{"compound": "ZnCu2SiSe2S2", "space_group": "No. 5", "method": "r2SCAN", "ΔEf [eV atom⁻¹]": -0.58}
{"compound": "AlHg2CuS4", "space_group": "No. 82", "method": "r²SCAN+rVV10", "ΔEf [eV atom⁻¹]": -0.59}
{"compound": "ordered AgAlSe0.5S1.5", "space_group": "No. 5", "method": "r²SCANh", "ΔEf [eV atom⁻¹]": -0.91}
{"compound": "NaAu9Zn3", "space_group": "C2/m", "method": "r2SCAN", "ΔEf [eV atom⁻¹]": -0.21}